First-principles data

CuIn3P2Te2 [P-4m2] by TASK => calculated E$_g$,dir^TASK − E$_g$,fund^TASK 0.00 eV
AgAlSeS [I2$_1$2$_1$2$_1$] by TASK => calculated E$_g$,dir^TASK − E$_g$,fund^TASK 0.07 eV